Simulation summary

HSE06+D3(BJ) predicts that trigonal Zr2Sn3S10 (zirconium tin sulfide) (P-3m1) has a calculated widest gap near the Fermi level of 1.815 eV and a calculated gap between filled and empty levels of 1.815 eV.
TM predicts that orthorhombic ordered In0.25Ga0.75Se (Pmm2) has a calculated widest gap near the Fermi level of 0.643 eV and a calculated gap between filled and empty levels of 0.643 eV.
DD-RSH-CAM gives a substitutional S impurity at the Se site (site 2 of 3) in trigonal HgZn5Se3Te3 (P3m1) (1 in 12) a calculated widest gap near the Fermi level of 1.524 eV and a calculated gap between filled and empty levels of 1.524 eV.
HSE06 predicts that tetragonal CuIn3As2Te2 (P-4m2) has a calculated widest gap near the Fermi level of 0.492 eV and a calculated gap between filled and empty levels of 0.492 eV.